DFT results

DFT (PBEsol) gives cubic Ti$_2$WNi (111) [#225] (spin polarisation off) an E$_{vac}$ − E$_F$ of 3.99 eV.
r2SCAN+rVV10 gives cubic As$_2$S$_9$ (100) [#199] an E$_{vac}$ − E$_F$ of 5.82 eV.
r2SCAN meta-GGA gives monoclinic Co$_2$Ge$_3$ (31$\bar{3}$) [#15] an E$_{vac}$ − E$_F$ of 4.62 eV.
r2SCAN meta-GGA predicts that tetragonal Pt$_3$AgSn$_6$ (211) [#139] has an E$_{vac}$ − E$_F$ of 4.36 eV.
r2SCAN meta-GGA predicts that the (112) surface of GdMgSn [I4/mmm] has an E$_{vac}$ − E$_F$ of 4.06 eV.
r2SCAN meta-GGA predicts that hexagonal SrZr$_2$N$_3$ (10$\bar{1}$0) [#194] has an E$_{vac}$ − E$_F$ of 2.14 eV.
r2SCAN meta-GGA predicts that the (105) surface of Pt7Si2Bi [I4/mmm] has an E$_{vac}$ − E$_F$ of 4.77 eV.
r2SCAN+rVV10 predicts that the (10-10) surface of CrSi2N4 [P63/mmc] has an E$_{vac}$ − E$_F$ of 6.75 eV.
r2SCAN meta-GGA predicts that monoclinic ordered NiGe$_{0.75}$Si$_{0.25}$ (011) [#11] (spin polarisation off) has an E$_{vac}$ − E$_F$ of 4.68 eV.
r2SCAN meta-GGA gives hexagonal Ni$_2$In (10$\bar{1}$1) (spin polarisation off) an E$_{vac}$ − E$_F$ of 4.39 eV.
r2SCAN meta-GGA gives orthorhombic RhPdAl$_2$ (100) [#51] an E$_{vac}$ − E$_F$ of 4.87 eV.
r2SCAN meta-GGA predicts that tetragonal MgAg$_3$ (112) [#139] has an E$_{vac}$ − E$_F$ of 4.31 eV.
r2SCAN meta-GGA gives hexagonal ScHfN$_2$ (10$\bar{1}$0) [#194] an E$_{vac}$ − E$_F$ of 3.43 eV.
DFT (PBEsol) gives tetragonal LiTaGa$_2$ (211) [#123] an E$_{vac}$ − E$_F$ of 3.99 eV.
DFT (PBEsol) predicts that the (102) surface of Ti2ZnAl [P4/mmm] has an E$_{vac}$ − E$_F$ of 4.39 eV.
r2SCAN meta-GGA gives orthorhombic HoGa$_2$ (112) [#74] an E$_{vac}$ − E$_F$ of 3.85 eV.